Calculated properties

BEEF-vdW run on W-V-Mo compound W2VMo in Fm-3m, no. 225 finished: lowest optical phonon at the zone centre (negative if imaginary) = 165.4 cm⁻¹
GGA-PBEsol run on In5Ga2P5As2 in R3m, -0.75% biaxial strain in the (0001) plane finished: lowest optical phonon at the zone centre (negative if imaginary) = 29.21 cm⁻¹
r²SCAN run on Sn2GeSiO8 in Cmmm, no. 65 finished: lowest optical phonon at the zone centre (negative if imaginary) = 130.1 cm⁻¹, mean lattice thermal conductivity at 300 K = 27.73 W/(m K), mean lattice thermal conductivity at 300 K with a single isotope of each element = 28.71 W/(m K)
PET-MAD-S 1.6 (machine-learned potential) run on Mo-Cu-Ga compound Mo2CuGa in Pmmm, no. 47 finished: lowest optical phonon at the zone centre (negative if imaginary) = 49.91 cm⁻¹
r²SCAN run on Ag2MnSnSe4 (silver manganese tin selenide) in I-42m, no. 121 finished: lowest optical phonon at the zone centre (negative if imaginary) = 33.00 cm⁻¹
GGA-PBEsol run on MgZr2O5 (magnesium zirconium oxide) in Cmcm, no. 63 finished: lowest optical phonon at the zone centre (negative if imaginary) = 82.97 cm⁻¹, mean electronic relative permittivity = 4.017, mean lattice thermal conductivity at 300 K = 9.041 W/(m K), mean lattice thermal conductivity at 300 K with a single isotope of each element = 9.102 W/(m K), long-wavelength refractive index (mean over directions) = 2.004
GGA-PBEsol run on Na-Rh compound Na2Rh in Fm-3m, no. 225 finished: lowest optical phonon at the zone centre (negative if imaginary) = 151.3 cm⁻¹
GGA-PBEsol run on PbFeO3 (lead iron oxide) in Pm-3m, no. 221 finished: lowest optical phonon at the zone centre (negative if imaginary) = 68.43 cm⁻¹